{"compound": "L12 TaRh3", "space_group": "Pm-3m, No. 221", "system": "uniaxially strained by -3.6% along [110]", "method": "PBEsol+SOC", "remark": "without LO-TO splitting", "highest zone-center phonon [cm-1]": 270}
{"compound": "Cu3 Hg2", "space_group": "C2/m, No. 12", "method": "DFT-HSE06", "remark": "without LO-TO splitting", "highest zone-center phonon [cm-1]": 184}
{"compound": "Cu1 Rh1 Ti1", "space_group": "C2/c, No. 15", "system": "(010)-plane biaxial strain: +4.5%, cell clamped out of plane", "method": "DFT-r2SCAN", "density of states within about 0.2 eV of the Fermi level [states/eV per atom]": 0.508, "energy relative to the unstrained cell [meV/atom]": 67.51, "mean in-plane stress, positive in tension [GPa]": 15.39}
{"compound": "O3 Sn2 Zn1", "space_group": "P21/m, No. 11", "method": "DFT-PBEsol", "density [g/cm³]": 5.731, "mean distance to the nearest neighbour [Å]": 2.062, "lattice constant a [Å]": 7.236, "lattice constant b [Å]": 3.231, "lattice constant c [Å]": 8.696, "β of the conventional cell [°]": 90.09}
{"compound": "Cu1 Ir1 Sc2", "space_group": "Fm-3m, No. 225", "method": "PET-OMat-S (machine-learned potential)", "volume [Å³/atom]": 17.0}
{"compound": "Ag1 Ca2 Ga1 Rh1", "space_group": "Imm2, No. 44", "method": "HISS", "lowest optical phonon at the zone centre (negative if imaginary) [cm⁻¹]": 91.55}
{"compound": "seleninyl fluoride (SeOF2)", "space_group": "P1, No. 1", "method": "rVV10", "lattice constant b [Å]": 4.417, "lattice constant c [Å]": 4.852, "density [g/cm³]": 3.292, "mean distance to the nearest neighbour [Å]": 1.721}
{"compound": "Al7 Hf1", "space_group": "Fm-3m, No. 225", "method": "DFT-PBEsol", "calculated band gap [eV]": 0.00}
{"compound": "Sr2In2O5", "space_group": "P4/mmm", "method": "DFT-PBEsol", "remark": "doubtful: the gap is so narrow that the bands may be inverted", "hole mass (harmonic mean over directions) [m_e]": 0.814}
{"compound": "AlBAs2", "space_group": "P-4m2", "system": "+1.5% biaxial strain in the (001) plane", "method": "DFT-HSE06", "lattice constant a [Å]": 3.707, "lattice constant c [Å]": 10.66, "density [g/cm³]": 4.254, "mean distance to the nearest neighbour [Å]": 2.256, "shortest distance from B to its first shell of neighbours [Å]": 2.173, "longest distance from B to its first shell of neighbours [Å]": 2.174}
{"compound": "Ge1 Mo2 Si7 W2", "space_group": "I4mm, No. 107", "system": "P = 3 GPa", "method": "DFT-PBEsol", "density of states within about 0.4 eV of the Fermi level [states/eV per atom]": 0.134}
{"compound": "Hf1 Se4 W1", "space_group": "C2/m, No. 12", "method": "rVV10", "remark": "without LO-TO splitting", "highest zone-center phonon [cm-1]": 233}
{"compound": "MoP2", "space_group": "Fd-3m", "method": "PBEsol+DMFT", "largest lasting moment of a d shell in the paramagnet [μB]": 0.114, "largest instantaneous moment of a d shell [μB]": 1.745, "mass enhancement of the quasiparticles": 1.072}
{"compound": "Al1 Cu2 Ga1 S4", "space_group": "I-4, No. 82", "method": "DFT-HSE06", "calculated smallest direct gap [eV]": 2.604}
{"compound": "Nb1 Ru7", "space_group": "Cmm2, No. 35", "method": "rMS-RPBEl", "volume [Å³/atom]": 14.0}
{"compound": "Cs1 Te2 Y1", "space_group": "P-3m1, No. 164", "method": "DFT-r2SCAN", "density [g/cm³]": 4.923, "mean distance to the nearest neighbour [Å]": 3.304, "lattice constant a [Å]": 4.521, "lattice constant c [Å]": 9.088, "mean distance from the Cs site to its 6 nearest neighbours [Å]": 3.851}